Calculated properties

Q: What does r2SCAN give for BeGeN2 (space group Pna21)?
A: The V/N is 9 Å³/atom.